- near-interface N vacancy in SiO2/Si3N4, site in the amorphous Si3N4 film, 2.4 Å off interface 2, CN = 3 (Si): HISS (remark: one site in one model; the same calculation in HSE06 missed its lab check) transition level above valence band of amorphous Si3N4 (+1/0) 2.94 eV, transition level above valence band of amorphous Si3N4 (0/-1) 3.28 eV